First-principles data

AlMnMoC in P-3m1 was studied in r2SCAN (remark: metallic, and in good metals electrons carry most of the heat), where its Pugh's ratio B/G equals 1.60, its compressional wave velocity equals 6.97 km/s, its shear sound velocity equals 4.07 km/s, its mean sound speed equals 4.51 km/s, its Debye temp. equals 582 K and its lower limit of lattice thermal conductivity equals 1.6 W/m·K.